Calculated properties

bare Ru(0001) as against amorphous HfO2 with 6.7 × 10¹⁴ OH/cm², initial uptake of tetrakis(tert-butoxo)hafnium after the inhibitor (dimethylamino)trimethylsilane (100 Pa; a layer with a one-molecule gap in each cell wherever it stays), precursor at 10 Pa | transition-state theory on optB88-vdW//r²SCAN+rVV10 (no better than guessing on published processes) (remark: r2SCAN+rVV10 missed its lab check on sticking probabilities; first steps on ideal surfaces, not a film's selectivity; one patch of a glass that a learned potential made; this approach missed its lab check on selectivity; uptake on HfO2 is rough; uptake on Ru(0001) may be too high) | log10 of the uptake rate ratio of Ru(0001) to HfO2 at 250 °C 9.0